Computed values

first intermediate in the aqueous cleavage of the Ge-O bond of GeF3-OSi(OH)3 (a cluster model of a silicate of Ge) by F⁻, 3 further explicit waters, etchant at 1 mol/L, associative path; at this point: adduct / B3LYP-D4/C-PCM / Ge–O distance to the leaving group 1.766 Å
the gas-phase protolysis GeCl4 + CH3CH2OH → GeCl3OCH2CH3 + HCl / ωB97X-D3(BJ) / Ge–O internuclear separation for the new bond in the first-listed product 1.74 Å / Ge–O Mayer bond order in the first product (new bond) 1.12 / Hirshfeld charge of Ge in the first product 0.48 e / length of the newly formed H–Cl bond in the second product 1.28 Å / Mayer bond order of the new H-Cl bond in the second product 0.99